Computed values

Calculations on hexagonal ScMnB$_{4}$ (P6/mmm) with r²SCAN yield an average Bader volume of Sc of 9.2 Å³, an average Bader volume of Mn of 8.7 Å³ and an average Bader volume of B of 8.8 Å³. With r²SCAN, we obtain for rhombohedral CaPdPt$_{2}$ (R$\bar{3}$m) an ε$_{2}$^inter(0.5 eV) of 72, an ε$_{2}$^inter(0.75 eV) of 54, an ε$_{2}$^inter(1 eV) of 44, an ε$_{2}$^inter(1.25 eV) of 29, an ε$_{2}$^inter(1.5 eV) of 36 and an ε$_{2}$^inter(2 eV) of 22. With r²SCAN, we obtain for tetragonal Sr$_{2}$PdPt (P4/mmm) a 4d-projected electron count per Pd site in the occupied bands of 9.7, an occupied Pd 4d band centre relative to E$_{F}$ of -2.21 eV, a 5d-projected electron count per Pt site in the occupied bands of 9.5 and an occupied Pt 5d band centre relative to E$_{F}$ of -2.32 eV. With r2SCAN+rVV10, we obtain for monoclinic K$_{2}$Sc$_{2}$ZrS$_{6}$ (C2/m) a mean Bader effective charge Q$_{B}$ of K of 0.82 e, a mean Bader effective charge Q$_{B}$ of Sc of 1.88 e, a mean Bader effective charge Q$_{B}$ of Zr of 2.23 e and a mean Bader effective charge Q$_{B}$ of S of -1.27 e. With r²SCAN, we obtain for α-yttrium trialuminide a principal EFG component V$_{zz}$ at the Y site of 1.96 ×10²¹ V/m², an electric field gradient asymmetry η at the yttrium nucleus of 0.00, a principal EFG component V$_{zz}$ at the Al site of 0.21 ×10²¹ V/m², an electric field gradient asymmetry η at the aluminum nucleus of 0.68, an abs(C$_{Q}$) for Al of 0.745 MHz and a highest Al NQR frequency of 0.208 MHz. Calculations on monoclinic ordered K$_{1.5}$Li$_{0.5}$HfS$_{3}$ (C2/m) with r²SCAN yield a mean Bader effective charge Q$_{B}$ of K of 0.80 e, a mean Bader effective charge Q$_{B}$ of Li of 0.91 e, a mean Bader effective charge Q$_{B}$ of Hf of 2.29 e and a mean Bader effective charge Q$_{B}$ of S of -1.32 e. With r2SCAN+rVV10, we obtain for Pd(NO3)2·2H2O (P21/c) a ΔH$_{f}$ of -0.6 eV/atom. With r²SCAN, we obtain for B2 PuRu a ΔH$_{f}$ of -0.2 eV/atom.